Simulation summary

Task: estimate the DFT-PBEsol result for a neutral N vacancy (V_N) in Cr2RhN (P-6m2) (36-atom cell, μi = μi(pure element)).
Answer: formation energy 2.99 eV

Q: What does DFT-HSE06 give for a neutral Mg vacancy (site 2 of 3) in Mg5Ni3O8 (R-3m) (32-atom cell, from the pure elements) (remark: doubtful: it includes the strain energy of another functional's geometry)?
A: The formation energy is 9.42 eV.

Q: What does DFT (LDA) give for the (10-10) facet of NiCuSb2 (P-3m1) (3.5 Å thick film)?
A: The γ_surf is 0.80 J m⁻².

Q: What does DFT-HSE06 give for neutral interstitial C (C_i) in Ir7Ga (Fm-3m) (32-atom simulation cell, Ga-rich chemical potentials) (remark: doubtful: it includes the strain energy of another functional's geometry)?
A: The formation energy is 2.18 eV.

Task: estimate the DFT-r2SCAN result for Zr4N3 (Cmmm).
Answer: average DOS within approximately ±0.4 eV of the Fermi level 0.383 states/eV per atom

Q: What does r²SCAN+rVV10 give for the (110) facet of AuNiSb (F-43m) (4.2 Å thick film)?
A: The γ_surf is 1.19 J m⁻².

Q: What does DFT-r2SCAN give for a neutral Si-on-Mo antisite defect (Si_Mo) in VW2MoSi8 (P4/mmm) (48-atom cell, μi = μi(pure element))?
A: The formation energy is 5.69 eV.

Q: What does DFT-r2SCAN give for a neutral O vacancy (V_O) (site 2 of 6) in In2CrMnO6 (P1) (30 atoms per supercell) (remark: doubtful)?
A: The calculated widest DOS gap near the Fermi level EF is 0.561 eV.

Q: What does DFT-HSE06 give for Cd3Se2S (F222)?
A: The calculated band gap Eg is 1.66 eV.

Task: estimate the DFT-r2SCAN result for the (100) surface of CaGeO3 perovskite (Pnma) (8.0 Å film).
Answer: E_vac − E_CBM 4.07 eV

Task: estimate the DFT-PBEsol result for Ba2Au6ZnGa (R-3m).
Answer: average DOS within approximately ±0.4 eV of the Fermi level 0.406 states/eV per atom

Task: estimate the DFT-PBEsol result for CaNiSiGe2 (I4mm).
Answer: average DOS within approximately ±0.2 eV of the Fermi level 0.317 states/eV per atom, G_VRH 42.64 GPa, E_Hill 111.2 GPa, single-crystal elastic constant C11 137.4 GPa, single-crystal elastic constant C12 68.16 GPa and single-crystal elastic constant C13 72.16 GPa

Task: estimate the TM result for InSbS2Se (P2_1/m).
Answer: calculated band gap Eg 1.47 eV

Q: What does DFT-HSE06 give for a neutral Zn vacancy (V_Zn) (8-fold site) in Ca2AgZn5 (P2_1/m) (32-atom cell, μi = μi(pure element)) (remark: doubtful: it includes the strain energy of another functional's geometry)?
A: The formation energy is 0.95 eV.

Task: estimate the DFT-HSE06 result for a neutral Ir vacancy (V_Ir) (site 2 of 3) in Sr2Ir5Ge4 (Fmmm) (33-atom cell, μi = μi(pure element)) (remark: doubtful: it includes the strain energy of another functional's geometry).
Answer: formation energy 1.42 eV

Q: What does DFT-HSE06 give for a neutral Mg vacancy (V_Mg) in CaMgGe (P31m) (27 atoms per supercell)?
A: The calculated widest DOS gap near the Fermi level EF is 0.418 eV and the calculated gap between the highest occupied and lowest unoccupied levels is 0.000 eV.

Q: What does DFT-HSE06 give for the (110) facet of HgZn2S3 (P2_1) (7.6 Å thick film)?
A: The calculated lowest direct band-gap energy E_dir is 2.830 eV.

Task: estimate the HSE03 result for the (100) facet of BaMnN3 (Cmcm) (6.2 Å thick film) (remark: doubtful: the cells may differ in a second way, such as a distortion that only some of them made, so their differences needn't come from the stated change).
Answer: total magnetic moment per atom 0.27 Bohr magnetons per atom

Q: What does DFT-PBEsol give for SrAu3Zn2 (P6/mmm)?
A: The K0 is 95 GPa.

Task: estimate the DFT (LDA) result for Nb substituting for Ta in wolframite-type ScTaO4 (P2/c) (1 in 4) (remark: doubtful: it includes the strain energy of another functional's geometry).
Answer: ΔE_sub 0.76 eV

Q: What does DFT-r2SCAN give for cubic perovskite SrFeO3 (Pm-3m)?
A: The average DOS within approximately ±0.4 eV of the Fermi level is 0.164 states/eV per atom, the degree of spin polarisation around EF is 10.28 % and the maximum atom-resolved spin moment is 3.291 Bohr magnetons.
When it is measured, the ordered moment is 2.7 μB (cubic perovskite, for Fe, spiral order, near-stoichiometric oxygen).

Q: What does DFT-HSE06 give for a neutral Te vacancy (site 3 of 7) in CdZn6Te7 (R3m) (42-atom cell)?
A: The calculated widest DOS gap near the Fermi level EF is 1.498 eV and the calculated gap between the highest occupied and lowest unoccupied levels is 1.498 eV.

Task: estimate the MACE-MPA-0 (machine-learned potential) result for BaSrAg2AsSb (Imm2).
Answer: mean atomic volume 28.6 Å³ per atom

Task: estimate the DFT-PBEsol result for Au4Al3 (I4/mmm) (remark: without LO-TO splitting).
Answer: highest Γ-point phonon frequency 348 cm^-1